Calculated properties

Formula	Symmetry	Theory	Remark	Result
LiYS2	R-3m	r2SCAN	-	highest phonon frequency 361 cm-1; highest longitudinal phonon frequency at gamma 361 cm-1; mean phonon frequency 197 cm-1; Debye temperature of the mean phonon frequency 379 K; widest phonon gap 0 cm-1; zero point energy 36.7 meV/atom
CrMnAs	P4/nmm	r2SCAN	may be too low, without LO-TO splitting	highest phonon frequency 271 cm-1
ZnIrF6	R-3	r2SCAN	-	highest phonon frequency 650 cm-1; mean phonon frequency 278 cm-1; Debye temperature of the mean phonon frequency 534 K; widest phonon gap 8 cm-1; zero point energy 51.8 meV/atom; isochoric specific heat at 298 K 0.450 J/(g K)
BaIn2O4	Pnma	r2SCAN	-	highest phonon frequency 555 cm-1; mean phonon frequency 282 cm-1; Debye temperature of the mean phonon frequency 541 K; widest phonon gap 0 cm-1; zero point energy 52.4 meV/atom; isochoric specific heat at 298 K 0.340 J/(g K)
Cu2ZrTeSeS	C2/m	r2SCAN	may be too low, without LO-TO splitting	highest phonon frequency 377 cm-1
Y3C	Immm	r²SCAN+rVV10	-	highest phonon frequency 440 cm-1; mean phonon frequency 187 cm-1; Debye temperature of the mean phonon frequency 359 K; widest phonon gap 81 cm-1; zero point energy 34.8 meV/atom; isochoric specific heat at 298 K 0.329 J/(g K)
La3V2N6	I4/mmm	r2SCAN	-	highest phonon frequency 761 cm-1; mean phonon frequency 327 cm-1; Debye temperature of the mean phonon frequency 626 K; widest phonon gap 0 cm-1; zero point energy 60.7 meV/atom; isochoric specific heat at 298 K 0.362 J/(g K)
Sr2Ca2BiSbO	I4mm	r²SCAN+rVV10	-	highest phonon frequency 378 cm-1; highest longitudinal phonon frequency at gamma 338 cm-1; mean phonon frequency 151 cm-1; Debye temperature of the mean phonon frequency 289 K; widest phonon gap 0 cm-1; zero point energy 28.1 meV/atom
HgCdS2	P3m1	r²SCAN+rVV10	-	highest phonon frequency 298 cm-1; highest longitudinal phonon frequency at gamma 297 cm-1; mean phonon frequency 161 cm-1; Debye temperature of the mean phonon frequency 309 K; widest phonon gap 60 cm-1; zero point energy 30.0 meV/atom
barium cyanate	R-3c	r2SCAN	-	highest phonon frequency 1568 cm-1; highest longitudinal phonon frequency at gamma 1568 cm-1; mean phonon frequency 635 cm-1; Debye temperature of the mean phonon frequency 1218 K; widest phonon gap 164 cm-1; zero point energy 118.1 meV/atom
Na2Cu3Ge4O12	P-1	r2SCAN	-	highest phonon frequency 905 cm-1; highest longitudinal phonon frequency at gamma 905 cm-1; mean phonon frequency 371 cm-1; Debye temperature of the mean phonon frequency 713 K; widest phonon gap 166 cm-1; zero point energy 69.1 meV/atom
Sr5OSe4	I4	r²SCAN+rVV10	-	highest phonon frequency 337 cm-1; highest longitudinal phonon frequency at gamma 329 cm-1; mean phonon frequency 133 cm-1; Debye temperature of the mean phonon frequency 255 K; widest phonon gap 23 cm-1; zero point energy 24.8 meV/atom